Simulation summary

ωB97M-V without VV10//ωB97X-D3(BJ) predicts that gaseous S(OH)(OtBu) (name: (tert-butoxo)(hydroxo)sulfur) has a dipole moment of 1.12 D.

ωB97X-D3(BJ) gives gaseous IrH(CH3)Cl3 (remark: a species has a lower, rearranged form) a dipole moment of 2.58 D.

rev-vdW-DF2 gives gaseous Cu(C8H23Si3)(C11H20N2) (C8H23Si3 has SMILES CC[Si-]([Si](C)(C)C)[Si](C)(C)C, C11H20N2 has SMILES CC(C)(C)n1[c-][n+](C(C)(C)C)cc1) (of the crystal in space group P-1, Z = 2 (primitive cell)) a dipole moment of 8.82 D, a lowest harmonic frequency ω_min of 12 1/cm, a ⟨Cu–C⟩ of 1.925 Å and a ⟨Cu–Si⟩ of 2.263 Å.

ωB97X-D3(BJ) gives gaseous Pt(CH3)(NH2)(CO)2 a dipole moment of 1.59 D.